Computed values

## Sn2NbTi3C2 in No. 156, 119Sn Mössbauer spectrum
r2SCAN results
mean IS (vs. CaSnO3 or SnO2): 2.01 mm/s

## Sn8In2Ba in No. 12, 119Sn Mössbauer spectrum
r2SCAN results
mean IS (vs. CaSnO3 or SnO2): 2.56 mm/s

## Sn3Zn2Sr3 in No. 63, 119Sn Mössbauer spectrum
r2SCAN results
mean IS (vs. CaSnO3 or SnO2): 1.93 mm/s

## Sn2AuCa2 in No. 12, 119Sn Mössbauer spectrum
r2SCAN results
mean IS (vs. CaSnO3 or SnO2): 1.92 mm/s

## Sn4Mn4Sm3 in No. 71, 119Sn Mössbauer spectrum
r2SCAN results
mean IS (vs. CaSnO3 or SnO2): 1.70 mm/s

## Rb2Sn4O7 in P-1, 119Sn Mössbauer spectrum
r2SCAN results
mean IS (vs. CaSnO3 or SnO2): 1.44 mm/s

## Sn2IrLa in No. 63, 119Sn Mössbauer spectrum
r2SCAN results
mean IS (vs. CaSnO3 or SnO2): 1.71 mm/s

## Sn3IrSr3 in No. 12, 119Sn Mössbauer spectrum
r2SCAN results
mean IS (vs. CaSnO3 or SnO2): 1.93 mm/s

## Sn2Mg3Ca in No. 12, 119Sn Mössbauer spectrum
r2SCAN results
mean IS (vs. CaSnO3 or SnO2): 1.95 mm/s

## Sn5Ir3Ca2 in No. 36, 119Sn Mössbauer spectrum
r2SCAN results
mean IS (vs. CaSnO3 or SnO2): 1.78 mm/s

## Sn2PtMg2 in No. 2, 119Sn Mössbauer spectrum
r2SCAN results
mean IS (vs. CaSnO3 or SnO2): 1.94 mm/s

## Sn3PtRh4Sr2 in No. 115, 119Sn Mössbauer spectrum
r2SCAN results
mean IS (vs. CaSnO3 or SnO2): 1.76 mm/s

## Sn3PtSr2 in No. 69, 119Sn Mössbauer spectrum
r2SCAN results
mean IS (vs. CaSnO3 or SnO2): 1.94 mm/s

## Ca2Pd3AuSn4 in P-4m2, 119Sn Mössbauer spectrum
r2SCAN results
mean IS (vs. CaSnO3 or SnO2): 1.81 mm/s

## Sn2AuLa in No. 71, 119Sn Mössbauer spectrum
r2SCAN results
mean IS (vs. CaSnO3 or SnO2): 2.04 mm/s

## Sn6Te5S in No. 12, 119Sn Mössbauer spectrum
r2SCAN+rVV10 results
mean IS (vs. CaSnO3 or SnO2): 3.54 mm/s